First-principles data

## Pd2CuSn (I4/mmm)
PBEsol results
lowest Γ-point phonon frequency excluding acoustic modes (imaginary reported as negative): 96.87 cm-1

## Hf2ZrRuN4 (P4mm)
PET-OMat-S (machine-learned potential) results
lowest Γ-point phonon frequency excluding acoustic modes (imaginary reported as negative): 95.04 cm-1

## MgRuGa (Pmmm), +1.6% equibiaxial strain in (100)
HISS results
lowest Γ-point phonon frequency excluding acoustic modes (imaginary reported as negative): 150.1 cm-1

## ordered CdS0.75Se0.25 (I4/mmm), uniaxial strain ε = -2% along [100]
r2SCAN results
lowest Γ-point phonon frequency excluding acoustic modes (imaginary reported as negative): 48.81 cm-1

## Hf2MoNi (P4/mmm), same cell size and shape as Hf2MoPd
r2SCAN results
remark: doubtful: differences from other cells or methods may come from unequal k-meshes, smearings or other settings
lowest Γ-point phonon frequency excluding acoustic modes (imaginary reported as negative): 67.86 cm-1

## Na3Pd (I4/mmm)
PBEsol results
lowest Γ-point phonon frequency excluding acoustic modes (imaginary reported as negative): 81.06 cm-1

## Cs3ZnF6 (P-1)
r2SCAN results
lowest Γ-point phonon frequency excluding acoustic modes (imaginary reported as negative): 28.21 cm-1

## NaKSe (P4/nmm)
vdW-DF-cx results
lowest Γ-point phonon frequency excluding acoustic modes (imaginary reported as negative): -33.06 cm-1

## KTlInNbTe4 (I222)
r2SCAN results
lowest Γ-point phonon frequency excluding acoustic modes (imaginary reported as negative): 21.71 cm-1

## PbS2 (lead(IV) sulfide) (R-3m)
r2SCAN+D3(BJ) results
remark: doubtful: it relaxed to a cell whose proportions differ from the given one's by over 8%
lowest Γ-point phonon frequency excluding acoustic modes (imaginary reported as negative): 19.65 cm-1

## Be2Nb (P6/mmm)
LDA results
lowest Γ-point phonon frequency excluding acoustic modes (imaginary reported as negative): 424.0 cm-1

## ZrWS4 (P2/m)
r2SCAN+D3(BJ) results
lowest Γ-point phonon frequency excluding acoustic modes (imaginary reported as negative): 86.08 cm-1